DFT results

Crystal & Symmetry & Case & Theory & Remark & Result \\
\hline
Ba3Zn3Ga & P-1 & K substituting for Ba (7-fold site), 1 in 12 & GGA-PBEsol & - & energy of substitution 0.70 eV \\
orthorhombic Pb$_{5}$SSe$_{2}$Te$_{2}$ & Immm & (010) slab, 9.3 Å thick film & WC & doubtful: it includes the strain energy of another functional's geometry & surface energy σ 0.29 J m⁻² \\
tetragonal YAu$_{2}$Ga$_{2}$ & P4/nmm & - & r²SCAN & - & formation energy per atom -0.67 eV atom⁻¹ \\
orthorhombic Zr$_{3}$MoRu$_{2}$Si$_{3}$ & Amm2 & (010) slab, 17.7 Å thick film & r²SCAN & - & E$_{vac}$ − E$_{F}$ 3.93 eV \\
trigonal LaMnSbO$_{6}$ & P312 & (11$\bar{2}$0) slab, 10.2 Å thick film & GGA-PBEsol & - & E$_{vac}$ − E$_{VBM}$ 5.67 eV \\
Ca2VO4 & - & (010) film, about 14 Å thick (on the ordered crystal's own axes) & HSE06 & - & net magnetic moment μ 0.14 μ_B/atom \\
monoclinic MgAu$_{5}$Ag$_{2}$ & C2/m & Cd$_{\mathrm{Mg}}$, 1 of 4 replaced & GGA-PBEsol & - & energy of substitution 1.14 eV \\
BaSr2Au3O6 & C2/m & - & r²SCAN & - & mean interatomic distance between barium and its 6 nearest neighbouring atoms 2.654 Å; mean interatomic distance between strontium and its 6 nearest neighbouring atoms 2.516 Å \\
orthorhombic UTcC$_{2}$ & Pnma & (001) slab, 16.4 Å thick film & rVV10+SOC & - & E$_{vac}$ − E$_{F}$ 4.85 eV \\
Sc4HfTiNb2Ge4 & I-42m & - & MACE-MPA-0 (machine-learned potential) & - & bulk modulus B$_{0}$ 104 GPa \\
tetragonal BeCdSe$_{2}$ & I$\bar{4}$2d & neutral V$_{\mathrm{Be}}$, calculated in a cell of 32 atoms & HSE12s & - & calculated largest gap near E$_{F}$ 2.590 eV; calculated energy of the lowest unoccupied state relative to the highest occupied state 0.000 eV \\
orthorhombic Cu$_{2}$GeS$_{3}$ (copper germanium sulfide) & Imm2 & Pb$_{\mathrm{Cu}}$, 1 of 10 replaced & HSE06 & - & DOS within ~0.4 eV of E$_{F}$ 0.086 states/eV per atom \\
tetragonal Ba$_{2}$Ti$_{2}$O$_{5}$ & P4/mmm & Hf$_{\mathrm{Ti}}$, 1 of 8 replaced & PBEsol+DMFT & - & largest screened d-shell local moment in the paramagnetic phase 0.609 μB; instantaneous d-shell moment (maximum over sites) 1.506 μB \\
Pd7SnP2 & Fmmm & (110) surface, 7.9 Å film & GGA-PBEsol & - & calculated E$_{g}$ 0.00 eV \\
Ti3Cu2O & P4132 & - & r²SCAN & - & a-axis length 6.690 Å \\
tetragonal SrLa$_{4}$Te$_{5}$ & I4/mmm & - & r²SCAN & - & calculated E$_{g}$ 0.00 eV \\